Computed values

W(110) (clean surface), tetrakis(dimethylamido)hafnium adsorbed on a full inhibitor layer of tris(dimethylamino)(methyl)silane (bound by SiMe(NMe2)3 → SiC5H15N2* + C2H6N*; 1.3 per nm²), supercell area of 1.48 nm² | optB88-vdW//r²SCAN+rVV10 (remark: not checked against measurements; the inhibitors move aside, over an unknown barrier) | molecular adsorption energy (negative if bound): -1.08 eV
amorphous HfO2 with 6.7 OH per nm², MoO2Cl2 adsorbed on a full inhibitor layer of acetic acid (bound by AcOH + OH* → C2H3O2* + H2O; 6.7 per nm²), less one molecule per cell,, 1.19 nm² cell | r²SCAN+rVV10 (remark: a state may have taken a lower form of the layer; one patch of a glass that a learned potential made; the reference layer relaxed to a lower form) | shortest distance from the molecule's Cl to the surface's H: 2.27 Å | shortest distance from the molecule's Mo to an inhibitor's O: 2.13 Å | height of the precursor's Mo above the undisturbed layer's top heavy atom: 0.2 Å | net Bader charge of the adsorbed molecule: -0.11 e
TiN(100) (clean surface), reaction RuCpEt(CO)2 → Ru(C5H5)Et(CO)* + CO* (RuCpEt(CO)2 = dicarbonyl(cyclopentadienyl)(ethyl)ruthenium) at a full inhibitor layer of aniline (bound by aniline → C6H6N* + ½ H2; 4.5 per nm²), 10 Pa gas pressure, 1.78 nm² cell | transition-state theory on r²SCAN+rVV10 (remark: not checked against measurements; from a constrained structure, not a true saddle; the final products' energy is unknown; with estimated vibrations) | log10 of the net rate per site in s⁻¹, ignoring competing reactions (150 °C): -39.4 | log10 of the net rate per site in s⁻¹, ignoring competing reactions (250 °C): -32.3 | log10 of the net rate per site in s⁻¹, ignoring competing reactions (350 °C): -27.4
amorphous Si3N4 with 4.3 NH2 and 4.3 NH per 100 Å² of surface, reaction [C2H3O2]* + MoCp2H2 → H* + [C2H3O2]MoH(C5H5)2 (MoCp2H2 = bis(cyclopentadienyl)dihydridomolybdenum) at a full inhibitor layer of acetic acid (bound by AcOH + NH2* → C2H3O2* + NH3; 4.3 per nm²), less one molecule per cell,, supercell area of 1.16 nm² | r²SCAN+rVV10 (remark: an unconfirmed saddle; one patch of a glass that a learned potential made; the slab has a lower form) | reacting Mo-O distance at the transition state: 2.71 Å | reacting H-Si distance at the transition state: 1.53 Å | reacting Mo-H distance at the transition state: 2.40 Å | reacting O-Si distance at the transition state: 2.03 Å